Zr2Co2Sn (Cmmm), (100) surface, 7.7 Å film by rev-vdW-DF2 (remark: doubtful: it includes the strain energy of another functional's geometry) => γ_surf 1.95 J m⁻²
La4CoCl5 (C2/m), (100) surface, 16.0 Å film by LDA (remark: doubtful: it includes the strain energy of another functional's geometry) => γ_surf 0.16 J m⁻²
Co4NiCu (P3m1), (11-20) surface, 6.1 Å film by EAM (force field) => γ_surf 2.13 J m⁻²
RhPt3(11-20) surface (R-3m, No. 166), slab thickness = 8.2 Å by HSE06 (remark: doubtful: it includes the strain energy of another functional's geometry) => γ_surf 2.16 J m⁻²
TiRh2Al (I4/mmm), (100) surface, 6.2 Å film by LDA (remark: doubtful: it includes the strain energy of another functional's geometry) => γ_surf 2.66 J m⁻²
Sr2Au3Al6(10-10) surface (P-62m, No. 189), slab thickness = 13.7 Å by HSE06 (remark: doubtful: it includes the strain energy of another functional's geometry) => γ_surf 0.98 J m⁻²
Pd2Au2Ag3 (C2/m), (110) surface, 3.7 Å film by PET-MAD-S 1.6 (machine-learned potential) => γ_surf 1.36 J m⁻²
Zr6Ti12O(0001) surface (R-3m, No. 166), slab thickness = 9.6 Å by r2SCAN => γ_surf 2.08 J m⁻²
La4AgAl(1 1 0) surface (P4/mmm, No. 123), slab thickness = 5.4 Å by HSE06 (remark: doubtful: it includes the strain energy of another functional's geometry) => γ_surf 0.70 J m⁻²
VRu3 (P63/mmc), (0001) surface, 4.2 Å film by HISS (remark: doubtful: it includes the strain energy of another functional's geometry) => γ_surf 2.45 J m⁻²
Co4Pt5Cu(1 1 0) surface (P4/mmm, No. 123), slab thickness = 7.6 Å by r2SCAN => γ_surf 2.13 J m⁻²
SrRuRhP2(1 0 0) surface (I-4m2, No. 119), slab thickness = 3.9 Å by PET-MAD-S 1.6 (machine-learned potential) => γ_surf 1.32 J m⁻²
RuGeSi(0 0 1) surface (P4/nmm, No. 129), slab thickness = 16.1 Å by PET-MAD-S 1.6 (machine-learned potential) => γ_surf 0.99 J m⁻²
TiTaCN(11-20) surface (R3m, No. 160), slab thickness = 7.7 Å by BEEF-vdW (remark: doubtful: it includes the strain energy of another functional's geometry) => γ_surf 3.06 J m⁻²
Ti4RuPd(1 0 1) surface (P4/mmm, No. 123), slab thickness = 5.8 Å by r2SCAN => γ_surf 2.40 J m⁻²
Sc6MnGa5(0 0 1) surface (Immm, No. 71), slab thickness = 13.9 Å by SevenNet-l3i5 (machine-learned potential) => γ_surf 0.83 J m⁻²
Pt3Ga(1 0 1) surface (I4/mcm, No. 140), slab thickness = 6.7 Å by r2SCAN => γ_surf 1.64 J m⁻²
MgCN2 (R-3m), (11-20) surface, 8.2 Å film by PET-OMat-S (machine-learned potential) => γ_surf 0.69 J m⁻²
Sr4Ag(0 0 1) surface (I4/m, No. 87), slab thickness = 4.0 Å by r2SCAN => γ_surf 0.47 J m⁻²
AlB2P2As(1 0 0) surface (C2, No. 5), slab thickness = 5.1 Å by PET-MAD-S 1.6 (machine-learned potential) => γ_surf 1.25 J m⁻²
rock salt SnTe(11-20) surface (Fm-3m, No. 225), slab thickness = 4.4 Å by PBEsol => γ_surf 0.26 J m⁻²
CoCu2Al2(1 1 0) surface (I4mm, No. 107), slab thickness = 4.2 Å by HSE06 (remark: doubtful: it includes the strain energy of another functional's geometry) => γ_surf 1.05 J m⁻²
MgNiIn (Pnma), (010) surface, 6.4 Å film by SevenNet-l3i5 (machine-learned potential) => γ_surf 0.71 J m⁻²
Nb2Ni3Si (P63/mmc), (10-10) surface, 8.3 Å film by PET-OMat-S (machine-learned potential) => γ_surf 2.33 J m⁻²